Task: estimate the RPA@r2SCAN result for La2PoTe (P4/mmm).
Answer: ΔE_mix vs. Fm-3m LaPo and Fm-3m LaTe 8.152 meV/atom